Relaxed structures from a DFT study of an ordered monolayer of the carboxylic acid C13H26O2 (R-COOH → RCOO* + ½ H2, R = dodecyl) on bare Ir(111)

They can include metastable forms, forms that only their symmetry keeps from distorting, and reference structures, such as a clean host or a free molecule. Many lattices were held, and may come from another functional. Learned potentials proposed many of the starting structures, and made any amorphous part.

A slab (13 C, 25 H, 12 Ir and 2 O atoms), relaxed in rev-vdW-DF2 with the first 6 atoms held:
52
Lattice="-4.0664 -2.3477 0 0 -4.6954 0 0 0 42" pbc="T T F"
Ir -2.711 -3.13 1
Ir 0 -3.13 1
Ir -1.355 -0.783 1
Ir -1.355 -3.913 3.213
Ir -2.711 -1.565 3.213
Ir 0 -1.565 3.213
Ir -0.007 -4.688 5.45
Ir -1.357 -2.354 5.417
Ir -2.703 -4.711 5.45
Ir -2.706 -3.131 7.571
Ir -4.057 -5.474 7.667
Ir -1.342 -0.786 7.669
O -0.184 -3.001 9.77
O -1.33 -1.024 9.769
C -0.9 -2.095 10.319
C -1.338 -2.344 11.744
H -1.439 -3.437 11.861
H -2.339 -1.893 11.85
H -3.468 -4.589 12.73
H -0.281 -0.701 12.697
C -0.407 -1.792 12.831
C -0.986 -2.09 14.214
H -1.139 -3.184 14.31
H -1.998 -1.642 14.282
H -3.203 -4.401 15.348
H -4.061 -2.854 15.318
C -0.147 -1.601 15.394
C -0.801 -1.937 16.734
H -0.976 -3.03 16.789
H -1.807 -1.473 16.772
H -3.066 -4.317 17.938
H -3.887 -2.751 17.913
C -0.001 -1.496 17.959
H -0.893 -2.935 19.306
C -0.703 -1.843 19.272
H -1.704 -1.366 19.286
H -2.996 -4.247 20.514
C -3.998 -3.773 20.523
H -3.815 -2.68 20.498
H -0.837 -2.887 21.836
C -0.658 -1.793 21.816
H -1.664 -1.326 21.814
H -2.968 -4.176 23.086
C -3.981 -3.725 23.085
H -3.822 -2.628 23.075
H -0.807 -2.868 24.37
C -0.65 -1.772 24.366
H -1.662 -1.325 24.353
C -3.982 -3.697 25.637
H -2.982 -4.162 25.692
H -3.838 -2.604 25.668
H -0.47 -1.64 26.543

A slab (13 C, 25 H, 12 Ir and 2 O atoms), relaxed in rev-vdW-DF2 with the first 6 atoms held:
52
Lattice="-4.0664 -2.3477 0 0 -4.6954 0 0 0 42" pbc="T T F"
Ir -2.711 -3.13 1
Ir 0 -3.13 1
Ir -1.355 -0.783 1
Ir -1.355 -3.913 3.213
Ir -2.711 -1.565 3.213
Ir 0 -1.565 3.213
Ir -2.722 -4.693 5.449
Ir -1.352 -2.344 5.418
Ir -4.049 -2.346 5.451
Ir -1.353 -0.786 7.572
Ir -4.065 -5.488 7.667
Ir -2.701 -3.141 7.669
O -2.49 -3.035 9.767
O -0.205 -3.038 9.769
C -1.348 -2.879 10.32
C -1.351 -2.397 11.752
H -2.253 -1.775 11.877
H -0.466 -1.748 11.873
H -2.204 -4.163 12.69
H -0.431 -4.127 12.692
C -1.331 -3.497 12.82
C -1.344 -2.872 14.216
H -2.238 -2.224 14.308
H -0.474 -2.192 14.31
H -2.197 -4.545 15.306
H -0.428 -4.508 15.308
C -1.327 -3.863 15.379
C -1.341 -3.149 16.731
H -2.237 -2.498 16.785
H -0.472 -2.464 16.786
H -2.191 -4.766 17.901
H -0.424 -4.723 17.905
C -1.324 -4.077 17.944
C -1.346 -3.31 19.267
H -2.248 -2.667 19.299
H -0.483 -2.615 19.299
H -2.174 -4.909 20.474
H -0.408 -4.833 20.49
C -1.32 -4.203 20.507
C -1.366 -3.409 21.812
H -2.282 -2.785 21.826
H -0.517 -2.695 21.836
H -2.185 -4.985 23.052
H -0.42 -4.909 23.057
C -1.331 -4.279 23.068
C -1.369 -3.466 24.363
H -2.271 -2.825 24.361
H -0.508 -2.771 24.38
H -2.223 -5.018 25.637
C -1.358 -4.335 25.62
H -0.447 -0.26 25.665
H -1.393 -3.725 26.535

A slab (13 C, 25 H, 12 Ir and 2 O atoms), relaxed in rev-vdW-DF2 with the first 6 atoms held:
52
Lattice="-4.0664 -2.3477 0 0 -4.6954 0 0 0 42" pbc="T T F"
Ir -2.711 -3.13 1
Ir 0 -3.13 1
Ir -1.355 -0.783 1
Ir -1.355 -3.913 3.213
Ir -2.711 -1.565 3.213
Ir 0 -1.565 3.213
Ir -2.713 -4.686 5.45
Ir -4.062 -2.351 5.421
Ir -1.341 -2.36 5.453
Ir -1.343 -0.776 7.575
Ir -4.051 -5.479 7.676
Ir -2.7 -3.122 7.661
O -3.947 -5.68 9.792
O -2.806 -2.964 9.751
C -3.404 -1.999 10.341
C -3.457 -2.111 11.848
H -1.536 -4.306 11.923
H -3.326 -3.177 12.083
H -2.573 -1.59 12.262
H -0.708 -2.839 12.44
C -0.668 -3.941 12.5
C -0.741 -4.419 13.949
H -0.68 -0.829 13.956
H -2.888 -4.332 14.196
H -3.908 -6.42 14.494
C -1.98 -4.001 14.733
H -2.037 -2.897 14.783
H -1.919 -5.689 16.077
C -1.979 -4.585 16.145
H -0.048 -2.176 16.495
H -1.055 -4.27 16.667
C -3.183 -4.209 17.002
H -3.243 -3.107 17.092
H -3.058 -5.935 18.295
C -3.115 -4.834 18.394
H -2.165 -4.532 18.877
H -1.164 -2.446 18.87
C -0.206 -2.128 19.323
H -0.268 -1.027 19.423
H -0.003 -3.858 20.603
C -0.051 -2.756 20.707
H -3.139 -4.804 21.13
H -2.135 -2.712 21.303
C -1.152 -2.396 21.702
H -1.208 -1.294 21.803
H -0.902 -4.124 22.969
C -0.929 -3.023 23.078
H -3.994 -5.084 23.445
H -2.993 -2.923 23.78
C -1.982 -2.637 24.113
H -1.987 -1.547 24.286
H -1.795 -3.127 25.081

A slab (26 C, 50 H, 28 Ir and 4 O atoms), relaxed in rev-vdW-DF2 with the first 14 atoms held:
108
Lattice="-9.4882 -2.3477 0 0 -4.6954 0 0 0 42" pbc="T T F"
Ir -6.777 -5.478 1
Ir -4.066 -5.478 1
Ir -8.133 -3.13 1
Ir -5.422 -3.13 1
Ir -2.711 -3.13 1
Ir 0 -3.13 1
Ir -1.355 -0.783 1
Ir -8.133 -6.261 3.213
Ir -6.777 -3.913 3.213
Ir -4.066 -3.913 3.213
Ir -1.355 -3.913 3.213
Ir -5.422 -1.565 3.213
Ir -2.711 -1.565 3.213
Ir 0 -1.565 3.213
Ir -8.141 -4.698 5.43
Ir -5.422 -4.696 5.389
Ir -2.703 -4.699 5.428
Ir -6.797 -2.358 5.421
Ir -4.047 -2.36 5.422
Ir -0.004 -4.69 5.489
Ir -1.354 -2.342 5.488
Ir -6.729 -5.486 7.582
Ir -4.115 -5.487 7.58
Ir -5.422 -3.141 7.594
Ir -9.462 -5.452 7.657
Ir -8.098 -3.127 7.659
Ir -2.747 -3.131 7.666
Ir -1.386 -0.758 7.661
O -9.257 -5.322 9.739
O -8.051 -3.383 9.755
O -2.792 -3.4 9.761
O -1.605 -0.655 9.757
C -8.491 -4.455 10.29
C -2.384 -4.491 10.293
H -3.942 -5.402 11.279
H -7.502 -5.807 11.505
C -3.031 -4.859 11.61
H -6.272 -3.512 11.586
C -7.991 -4.826 11.664
H -1.748 -1.855 12.005
H -3.379 -3.934 12.095
H -8.861 -5.033 12.308
C -7.014 -3.86 12.329
C -2.224 -1.035 12.571
H -0.386 -4.596 12.674
H -7.551 -2.962 12.682
H -5.704 -5.384 13.119
H -2.93 -1.506 13.281
C -1.186 -4.932 13.362
C -6.305 -4.536 13.503
H -4.677 -3.111 13.655
H -1.663 -4.012 13.753
H -7.058 -4.987 14.177
H -0.031 -1.895 14.164
C -5.408 -3.61 14.322
C -0.578 -1.008 14.535
H -6.017 -2.798 14.762
H -8.341 -2.07 14.767
H -4.074 -5.178 14.986
H -1.396 -1.405 15.168
C -4.668 -4.357 15.433
C -9.136 -2.507 15.402
H -2.985 -3.012 15.64
H -0.215 -3.996 15.811
H -5.412 -4.85 16.09
H -7.907 -4.129 16.139
C -3.753 -3.481 16.287
C -8.492 -3.284 16.55
H -4.337 -2.646 16.72
H -6.818 -1.935 16.813
H -2.485 -5.096 16.973
H -9.286 -3.741 17.173
C -3.068 -4.261 17.409
C -7.591 -2.426 17.439
H -1.367 -2.947 17.658
H -8.187 -6.3 17.882
H -3.843 -4.734 18.045
H -6.31 -4.037 18.119
C -2.151 -3.412 18.289
C -6.905 -3.212 18.556
H -2.728 -2.573 18.723
H -5.222 -1.88 18.807
H -0.901 -0.346 18.969
H -7.677 -3.698 19.185
C -1.488 -4.213 19.41
C -6.008 -2.343 19.437
H -9.303 -5.221 19.705
H -6.602 -6.197 19.843
H -2.275 -4.695 20.025
H -4.772 -3.956 20.192
C -0.585 -3.381 20.319
C -5.348 -3.097 20.591
H -1.176 -2.572 20.791
H -3.647 -1.785 20.788
H -8.798 -2.667 20.929
H -6.133 -3.533 21.24
C -9.384 -6.555 21.406
C -4.428 -2.22 21.44
H -7.68 -5.231 21.722
H -5.004 -1.364 21.836
H -0.666 -4.714 22.018
H -3.179 -3.831 22.223
C -8.475 -5.723 22.309
C -3.77 -2.976 22.593
H -9.043 -4.931 22.824
H -7.986 -6.342 23.077
H -3.096 -2.327 23.173
H -4.529 -3.375 23.287

A slab (26 C, 50 H, 28 Ir and 4 O atoms), relaxed in rev-vdW-DF2 with the first 14 atoms held:
108
Lattice="-5.4218 -4.6954 0 1.3555 -7.0432 0 0 0 42" pbc="T T F"
Ir -4.066 -10.174 1
Ir -2.711 -7.826 1
Ir 0 -7.826 1
Ir -4.066 -5.478 1
Ir -1.355 -5.478 1
Ir -2.711 -3.13 1
Ir 0 -3.13 1
Ir -4.066 -8.608 3.213
Ir -1.355 -8.608 3.213
Ir -2.711 -6.261 3.213
Ir 0 -6.261 3.213
Ir -4.066 -3.913 3.213
Ir -1.355 -3.913 3.213
Ir 0 -1.565 3.213
Ir -2.702 -9.405 5.444
Ir -1.353 -7.053 5.393
Ir -4.075 -7.039 5.447
Ir -2.712 -4.701 5.43
Ir 0.006 -4.698 5.418
Ir -5.41 -4.693 5.456
Ir -1.357 -2.368 5.462
Ir -4.085 -10.157 7.633
Ir -2.671 -7.81 7.593
Ir -0.026 -7.825 7.605
Ir -1.353 -5.519 7.577
Ir 0.002 -3.121 7.644
Ir -4.058 -5.479 7.665
Ir -2.707 -3.14 7.705
O -4.214 -9.954 9.702
O 0.073 -3.279 9.724
O -3.971 -5.382 9.766
O -2.798 -3.428 9.842
C 0.571 -4.311 10.278
C -3.405 -4.416 10.382
H 0.434 -6.645 11.517
H -1.195 -6 11.469
C 0.347 -4.501 11.746
C -3.466 -4.46 11.909
C -0.225 -5.899 11.991
H -3.357 -6.608 12.113
H -4.992 -5.98 12.086
H -0.32 -3.706 12.112
H -4.106 -3.615 12.22
H -4.109 -9.086 12.271
H -2.46 -4.216 12.291
C -3.986 -5.782 12.494
H -0.242 -8.338 13.225
H -1.892 -7.725 13.268
C -0.377 -6.198 13.469
C -0.896 -7.604 13.733
H -1.043 -5.454 13.946
H 0.604 -6.068 13.968
C -4.023 -5.832 14.034
H -3.926 -7.988 14.146
H -0.142 -2.65 14.177
H -3.012 -5.645 14.44
H -4.652 -5.009 14.422
C -4.544 -7.175 14.569
H -2.242 -3.026 15.036
H -2.525 -9.418 15.105
C -0.974 -7.914 15.219
C -1.512 -9.303 15.537
H 0.032 -7.799 15.667
H -1.603 -7.153 15.72
H -4.493 -9.506 16.042
C -4.573 -7.343 16.095
H -0.703 -4.16 16.106
H -3.557 -7.2 16.506
C 0.315 -4.024 16.519
H 0.231 -1.853 16.554
H -2.838 -4.684 16.928
H -4.471 -4.024 17.002
C -2.912 -2.524 17.037
C -3.451 -3.899 17.414
H -2.169 -8.786 17.525
H -1.895 -2.402 17.456
H 0.341 -6.437 17.901
H -1.286 -5.774 17.987
C 0.277 -4.274 18.03
C -0.267 -5.66 18.402
H -4.128 -8.851 18.451
H -0.336 -3.495 18.522
H -3.406 -6.281 18.86
H -5.034 -5.615 18.949
C -3.471 -4.121 18.923
C -4.007 -5.486 19.342
H -2.448 -3.99 19.322
H -2.719 -10.368 19.399
H -0.241 -8.103 19.756
H -1.867 -7.439 19.839
C -0.302 -5.941 19.908
C -0.851 -7.328 20.26
H 0.716 -5.835 20.326
H -0.911 -5.168 20.414
H -3.944 -7.873 20.807
C -4.009 -5.696 20.856
H -0.157 -2.509 20.918
H -2.983 -5.563 21.241
C -4.543 -7.068 21.262
H -4.609 -4.901 21.334
H -2.17 -2.757 21.633
H -2.458 -9.144 21.738
C -0.892 -7.618 21.763
C -1.426 -9.012 22.1
H 0.123 -7.503 22.185
H -1.513 -6.855 22.267
H -4.529 -7.212 22.354
H -1.428 -9.192 23.186

A slab (26 C, 50 H, 28 Ir and 4 O atoms), relaxed in rev-vdW-DF2 with the first 14 atoms held:
108
Lattice="-9.4882 -2.3477 0 0 -4.6954 0 0 0 42" pbc="T T F"
Ir -6.777 -5.478 1
Ir -4.066 -5.478 1
Ir -8.133 -3.13 1
Ir -5.422 -3.13 1
Ir -2.711 -3.13 1
Ir 0 -3.13 1
Ir -1.355 -0.783 1
Ir -8.133 -6.261 3.213
Ir -6.777 -3.913 3.213
Ir -4.066 -3.913 3.213
Ir -1.355 -3.913 3.213
Ir -5.422 -1.565 3.213
Ir -2.711 -1.565 3.213
Ir 0 -1.565 3.213
Ir -8.131 -4.689 5.418
Ir -2.711 -4.69 5.421
Ir -6.78 -2.346 5.425
Ir -1.358 -2.343 5.417
Ir -5.408 -4.695 5.454
Ir -4.084 -2.349 5.454
Ir 0 -0.014 5.459
Ir -6.794 -5.481 7.577
Ir -2.692 -3.133 7.573
Ir 0.001 -3.132 7.595
Ir -4.058 -5.486 7.661
Ir -8.134 -3.142 7.67
Ir -5.433 -3.137 7.679
Ir -1.352 -0.797 7.658
O -3.833 -5.414 9.754
O -7.951 -3.112 9.771
O -5.667 -3.092 9.801
O -1.547 -0.741 9.751
C -2.686 -5.306 10.312
C -6.815 -3.058 10.358
H -1.062 -3.537 11.549
C -2.687 -4.956 11.779
H -3.553 -4.292 11.936
C -6.878 -2.938 11.871
H -5.618 -5.882 11.952
H -7.85 -2.476 12.111
C -1.397 -4.303 12.274
H -6.911 -3.965 12.286
H -4.782 -2.681 12.343
H -0.592 -0.363 12.31
H -2.903 -1.18 12.352
C -5.732 -2.142 12.496
H -9.297 -4.812 13.565
C -1.61 -3.67 13.646
H -2.359 -2.859 13.55
C -5.962 -1.877 13.987
H -6.917 -6.028 14.116
H -4.696 -4.823 14.082
H -2.066 -4.407 14.333
C -0.347 -3.106 14.291
H -9.149 -6.287 14.539
H -6.087 -2.84 14.523
C -4.84 -5.767 14.643
H -3.886 -1.626 14.552
H -1.274 -1.425 15.275
H -8.246 -3.609 15.64
C -0.658 -2.302 15.552
C -5.086 -5.435 16.115
H -3.834 -3.672 16.129
H -6.044 -4.89 16.212
H -1.292 -2.911 16.226
C -8.916 -4.174 16.319
H -8.335 -5.053 16.661
H -3.007 -5.144 16.654
C -3.966 -4.594 16.73
H -5.206 -1.677 16.693
H -0.337 -4.755 17.167
C -9.276 -3.302 17.52
H -7.354 -2.319 17.704
C -4.213 -4.211 18.188
H -2.986 -2.429 18.163
H -0.496 -1.506 18.17
H -5.179 -3.675 18.267
C -8.073 -2.861 18.351
H -2.139 -3.879 18.717
H -7.536 -3.755 18.722
H -4.324 -5.13 18.797
C -3.105 -3.341 18.782
H -8.982 -5.768 19.159
C -8.461 -6.67 19.534
H -6.538 -5.703 19.778
C -3.365 -2.937 20.233
H -9.199 -2.512 20.162
H -2.138 -1.154 20.22
H -4.331 -2.399 20.295
C -7.276 -6.246 20.402
H -3.487 -3.849 20.849
H -1.296 -2.606 20.775
H -6.755 -2.453 20.776
C -2.262 -2.068 20.835
H -8.199 -4.468 21.207
C -7.682 -5.369 21.586
H -5.747 -4.402 21.878
H -8.425 -5.912 22.199
H -1.251 -4.596 22.3
C -2.531 -1.666 22.286
H -3.487 -1.113 22.336
C -6.5 -4.956 22.462
H -6.002 -5.84 22.894
H -2.676 -2.578 22.894
H -0.458 -1.373 22.905
C -1.411 -0.819 22.889
H -6.819 -4.31 23.296
H -1.641 -0.517 23.923

A slab (13 C, 25 H, 16 Ir and 2 O atoms), relaxed in rev-vdW-DF2 with the first 8 atoms held:
56
Lattice="-5.4218 0 0 0 -4.6954 0 0 0 42" pbc="T T F"
Ir -2.711 -3.13 1
Ir 0 -3.13 1
Ir -4.066 -0.783 1
Ir -1.355 -0.783 1
Ir -4.066 -3.913 3.213
Ir -1.355 -3.913 3.213
Ir -2.711 -1.565 3.213
Ir 0 -1.565 3.213
Ir -2.708 -4.693 5.433
Ir -4.054 -2.354 5.428
Ir -0.008 -0.002 5.42
Ir -1.361 -2.337 5.456
Ir -5.394 -3.124 7.589
Ir -4.089 -0.791 7.584
Ir -2.714 -3.135 7.664
Ir -1.348 -0.769 7.659
O -2.673 -3.357 9.768
O -1.452 -0.594 9.759
C -2.126 -4.366 10.333
H -3.5 -1.65 11.346
H -4.51 -0.235 11.657
C -2.373 -4.552 11.807
C -3.603 -0.767 12.001
H -1.485 -0.337 12.246
H -2.522 -3.574 12.291
H -4.835 -3.035 13.01
H -0.45 -1.67 13.415
C -3.753 -1.211 13.456
C -4.923 -2.168 13.691
H -2.816 -1.709 13.775
H -3.858 -0.329 14.115
H -0.74 -4.443 14.727
C -5.011 -2.651 15.139
H -1.716 -3.045 15.185
C -0.774 -3.577 15.416
H -4.071 -3.173 15.405
H -5.066 -1.777 15.816
H -2.055 -1.12 16.476
C -0.817 -4.076 16.861
H -2.953 -4.383 16.988
H -5.31 -4.639 17.078
C -2.026 -0.262 17.176
H -0.808 -3.209 17.549
H -3.347 -2.465 18.27
C -2.033 -0.775 18.616
H -1.121 -1.377 18.792
H -4.174 -1 18.809
C -3.264 -1.609 18.969
H -1.963 -4.611 19.311
H -4.667 -3.758 20.062
C -3.254 -2.129 20.408
H -2.36 -2.76 20.56
H -5.407 -2.279 20.718
C -4.512 -2.921 20.765
H -3.144 -1.274 21.102
H -4.456 -3.342 21.781

A slab (13 C, 25 H, 16 Ir and 2 O atoms), relaxed in rev-vdW-DF2 with the first 8 atoms held:
56
Lattice="2.7109 4.6954 0 -2.7109 4.6954 0 0 0 42" pbc="T T F"
Ir 0 1.565 1
Ir -1.355 3.913 1
Ir 1.355 3.913 1
Ir 0 6.261 1
Ir 0 3.13 3.213
Ir -1.355 5.478 3.213
Ir 1.356 5.478 3.213
Ir 0 7.826 3.213
Ir -1.355 2.354 5.425
Ir 1.354 2.354 5.427
Ir 2.71 4.694 5.434
Ir 0 4.684 5.45
Ir -0.001 1.575 7.596
Ir 0 6.241 7.588
Ir -1.365 3.907 7.666
Ir 1.363 3.906 7.676
O -1.564 3.831 9.758
O 1.574 3.826 9.781
C 0.012 8.399 10.332
H -0.729 2.412 11.611
H -0.607 7.073 11.83
C 0.021 7.984 11.787
C -1.301 2.998 12.354
H 2.187 4.049 12.377
H -0.739 3.943 12.483
H 0.607 1.37 13.442
H 0.776 5.985 13.51
C 1.346 6.922 13.672
C 0.015 1.879 14.229
H 0.773 7.495 14.427
H 0.567 2.812 14.465
H 2.132 4.747 15.221
H -0.758 4.862 15.224
C -0.036 0.987 15.469
C -1.366 5.331 16.023
H -0.636 1.481 16.257
H -0.834 6.263 16.299
H -1.936 3.459 16.946
H 0.59 3.614 17.001
C -1.417 4.397 17.231
C -0.039 4.058 17.798
H -2.039 4.854 18.024
H 0.473 4.995 18.097
H -0.606 2.17 18.69
H -0.803 7.006 18.773
C -0.094 3.106 18.992
C 1.28 2.765 19.565
H -0.724 3.55 19.785
H 1.798 3.699 19.861
H -2.019 5.589 20.472
H 0.524 5.709 20.541
C -1.49 6.516 20.766
C -0.109 6.168 21.318
H 0.604 2.282 21.56
H 0.414 7.072 21.674
H -0.171 5.462 22.161

A slab (13 C, 25 H, 16 Ir and 2 O atoms), relaxed in rev-vdW-DF2 with the first 8 atoms held:
56
Lattice="-5.4218 0 0 0 -4.6954 0 0 0 42" pbc="T T F"
Ir -2.711 -3.13 1
Ir 0 -3.13 1
Ir -4.066 -0.783 1
Ir -1.355 -0.783 1
Ir -4.066 -3.913 3.213
Ir -1.355 -3.913 3.213
Ir -2.711 -1.565 3.213
Ir 0 -1.565 3.213
Ir -5.421 -4.684 5.424
Ir -2.712 -4.685 5.424
Ir -1.356 -2.341 5.427
Ir -4.067 -2.357 5.462
Ir -4.068 -0.781 7.594
Ir -1.354 -0.78 7.576
Ir -2.708 -3.146 7.662
Ir -0.003 -3.142 7.676
O -2.507 -3.067 9.756
O -0.224 -3.042 9.787
C -1.375 -2.926 10.332
H -3.18 -1.337 11.53
C -1.4 -2.529 11.794
H -0.637 -1.739 11.909
H -3.478 -2.892 12.299
C -2.77 -2.044 12.275
H -1.037 -3.385 12.396
H -4.536 -0.257 13.336
C -2.703 -1.359 13.639
H -2.014 -0.493 13.58
C -4.07 -0.878 14.128
H -4.74 -1.75 14.265
H -2.262 -2.042 14.392
H -0.459 -3.723 15.122
H -3.358 -3.884 15.276
C -4.009 -0.072 15.425
C -5.381 -4.308 15.92
H -0.603 -0.497 16.093
H -3.519 -0.677 16.213
H -1.781 -2.443 16.904
H -4.682 -2.579 17.021
C -5.319 -3.469 17.196
C -1.269 -3.021 17.7
H -1.903 -3.912 17.879
H -4.809 -4.05 17.99
H -3.087 -1.147 18.694
H -0.572 -1.287 18.792
C -1.204 -2.179 18.973
C -2.575 -1.736 19.483
H -3.211 -2.626 19.652
H -0.689 -2.755 19.767
H -4.425 -4.584 20.507
H -1.883 -0.015 20.594
C -2.512 -0.908 20.767
C -3.891 -0.481 21.27
H -4.518 -1.357 21.502
H -1.996 -1.494 21.551
H -3.821 -4.561 22.181
